LaCu4GeP2 [P4/nmm]; r2SCAN, from the optical spectrum; plasma energy of the free electrons 4.55 eV
TaBr₄Cl [P1̄]; DFT-r2SCAN; volume 33.0 Å³/atom
ZnGa2GeN4 [I-42m]; HSE06, with r2SCAN's spin-orbit correction; calculated band gap in the photodiode 2.99 eV
ScAlO3 perovskite [Pnma]; Boltzmann equation in r2SCAN; share of the lattice thermal conductivity that is tunnelling between modes at 300 K by the Boltzmann equation in r2SCAN 5.56 %; ratio of the best direction's lattice thermal conductivity to the worst's at 300 K by the Boltzmann equation in r2SCAN 1.17; lattice thermal conductivity in r2SCAN at 300 K in the worst direction 10.78 W/(m K); mean width of the phonons, as a share of their frequency, at 300 K by the Boltzmann equation in r2SCAN 1.21 %; mean lattice thermal conductivity at 300 K by the Boltzmann equation in r2SCAN 11.67 W/(m K)
Sc₂MgSe₄ spinel; r2SCAN+rVV10; lattice thermal conductivity in its best direction at 300 K by the Boltzmann equation in r2SCAN 7.11 W/(m K)
GeAs₂S₆ [R3]; r2SCAN+rVV10, without spin-orbit coupling, at 300 K; density-of-states mass of the electrons 0.28 mₑ; density-of-states mass of the holes 7.43 mₑ
AlZn₂AgS₄ [I4̄2m]; r2SCAN+rVV10; density 4.06 g/cm³; energy above competing phases 12 meV/atom; cohesive energy 3.75 eV/atom
SnY₃N₂ [P6₃/mmc]; isotropic Eliashberg theory in r2SCAN; superconducting temperature by isotropic Eliashberg theory in r2SCAN 0.0 K